{"compound": "Pm-3m HfRu(110) on Fddd Sc2Te3(001)", "method": "r²SCAN+rVV10", "shortest film–substrate distance [Å]": 2.73, "interface dipole potential step ΔV [eV]": -0.256}
{"compound": "LaZn(111) on Ni2In3(10-10)", "method": "r²SCAN+rVV10", "work per unit area to separate the interface into two free surfaces [J/m2]": 2.63, "shortest film–substrate distance [Å]": 2.40, "contact potential across the interface [eV]": -0.687}